compound	space group	case	functional	remark	result
NbInO3	-	neutral missing In atom (v_In) in a sheet, 30-atom cell	HISS	-	theoretical energy gap between occupied and unoccupied states 2.100 eV; total magnetization of the cell 1 μ_B
chalcopyrite ZnSnAs2	I-42d	Ge substituting for Zn, 1 in 8	HSE06	-	theoretical energy gap between occupied and unoccupied states 0.000 eV
double perovskite NiMnSc2O6	-	neutral missing Ni atom (v_Ni), 40-atom cell	vdW-DF2	not the ground state	theoretical energy gap between occupied and unoccupied states 0.000 eV
trigonal CdHgMgTe3	P3m1	Cu dopant on a Cd site (Cu_Cd) (site 2 of 2), 16.7% Cu	LDA	-	theoretical energy gap between occupied and unoccupied states 0.000 eV
tetragonal Hg2STe	I-42d	I dopant on a S site (I_S), 1 in 8	r2SCAN	-	theoretical energy gap between occupied and unoccupied states 0.000 eV
monoclinic Ga4In4PSb7	Pm	Ge dopant on a Ga site (Ge_Ga) (site 1 of 4), 1 in 8	HSE06	-	theoretical energy gap between occupied and unoccupied states 0.000 eV
tetragonal Zn2ZrHf	P4/mmm	neutral Zn-on-Hf antisite defect (Zn_Hf), 32-atom cell	r2SCAN	-	theoretical energy gap between occupied and unoccupied states 0.000 eV
monoclinic ZnN6	C2	Si dopant on a N site (Si_N) (site 6 of 8), 1 in 48	BLYP	-	theoretical energy gap between occupied and unoccupied states 0.951 eV
wolframite-type VInO4	-	Ru dopant on an In site (Ru_In), 1 in 8	CAM-B3LYP	-	theoretical energy gap between occupied and unoccupied states 5.271 eV; total magnetization of the cell 1 μ_B; maximum spin magnetic moment on a single atom 0.731 μ_B
In6N2P3As	P3m1	Ge substituting for P (site 1 of 3), 1 in 9	SG4	-	theoretical energy gap between occupied and unoccupied states 0.000 eV
HgB24P10As10Sb5	C2	-	PBEsol	doubtful: the moment doesn't fit the electron count, so bands are partly filled on this k-mesh	theoretical energy gap between occupied and unoccupied states 0.000 eV
orthorhombic ZnKRbGe	Amm2	Pb dopant on a K site (Pb_K), 1 in 8	HSEsol	doubtful	theoretical energy gap between occupied and unoccupied states 0.192 eV; total magnetization of the cell 1 μ_B
orthorhombic TlCsBr4	P212121	Se dopant on a Br site (Se_Br) (site 1 of 4), 3.12% Se	PBEsol	-	theoretical energy gap between occupied and unoccupied states 0.373 eV
cubic Ca3SiO	Pm-3m	Ge dopant on a Si site (Ge_Si), 1 in 7	rev-vdW-DF2	-	theoretical energy gap between occupied and unoccupied states 0.000 eV
monoclinic BiTl2YS4	P2/m	Sn dopant on a Bi site (Sn_Bi), 1 in 4	HSE06	-	theoretical energy gap between occupied and unoccupied states 0.000 eV
Cu2Te2O5Cl2	P-4	S substituting for Cl, 25% S	TPSSh	not the ground state	theoretical energy gap between occupied and unoccupied states 1.139 eV; total magnetization of the cell 3 μ_B; maximum spin magnetic moment on a single atom 0.648 μ_B
rhombohedral MoY3O6	R-3	Ti dopant on an Y site (Ti_Y), 16.7% Ti	HSE06	-	theoretical energy gap between occupied and unoccupied states 2.571 eV; total magnetization of the cell 7 μ_B; maximum spin magnetic moment on a single atom 2.500 μ_B
stannite-type SnCdCu2S4	-	Si dopant on a S site (Si_S), 1 in 16	r2SCAN	-	theoretical energy gap between occupied and unoccupied states 0.000 eV
tetragonal GaInAs2	I-42m	neutral As-on-Ga antisite defect (As_Ga) (site 1 of 2), 32-atom cell	rev-vdW-DF2	-	theoretical energy gap between occupied and unoccupied states 0.000 eV
rhombohedral AlInSc2N4	R3m	C dopant on a N site (C_N) (next to 3 Al and 3 In), 1 in 16	DD-PBE0	-	theoretical energy gap between occupied and unoccupied states 0.000 eV
triclinic Hg4SSe2Te	P1	neutral missing Hg atom (v_Hg) (next to 1 S, 1 Se and 2 Te), 32-atom cell	HSE06	-	theoretical energy gap between occupied and unoccupied states 0.000 eV
rhombohedral Hg2CdMgTe4	R3m	-	MS1	-	theoretical energy gap between occupied and unoccupied states 0.039 eV
orthorhombic SnPb3Se3Te	Amm2	-	MS2	-	theoretical energy gap between occupied and unoccupied states 0.032 eV
orthorhombic Hg4SSe3	Pmm2	P dopant on a Se site (P_Se) (site 1 of 2), 1 in 12	HSE06	-	theoretical energy gap between occupied and unoccupied states 0.000 eV
monoclinic Sr2Ba4O5N	C2/c	far pair	HSE06	-	theoretical energy gap between occupied and unoccupied states 2.376 eV; total magnetization of the cell 2 μ_B; maximum spin magnetic moment on a single atom 0.836 μ_B
monoclinic SnPb2Mg2S5	C2/m	Al dopant on a Mg site (Al_Mg), 1 in 6	rev-vdW-DF2	-	theoretical energy gap between occupied and unoccupied states 0.000 eV
tetragonal In3Sc3Y2N8	P-4m2	-	LDA	-	theoretical energy gap between occupied and unoccupied states 0.129 eV
AgCuIn2Sn2S8	Imm2	neutral Sn-on-S antisite (next to 1 Cu, 1 In and 2 Sn), 28-atom cell	HSE06	-	theoretical energy gap between occupied and unoccupied states 0.000 eV
tetragonal WO3	P4/ncc	Ni dopant on a W site (Ni_W), 25% Ni	PBEsol	doubtful: the moment doesn't fit the electron count, so bands are partly filled on this k-mesh	theoretical energy gap between occupied and unoccupied states 0.000 eV
chalcopyrite CuBS2	-	Ge dopant on a Cu site (Ge_Cu), 1 in 8	PBEsol	-	theoretical energy gap between occupied and unoccupied states 0.000 eV
cubic Cu3Gd3Sb4	I-43d	Si dopant on a Sb site (Si_Sb), 1 in 16	r2SCAN	-	theoretical energy gap between occupied and unoccupied states 0.000 eV
tetragonal AlIn3As4	I-42m	-	PBEsol	-	theoretical energy gap between occupied and unoccupied states 0.169 eV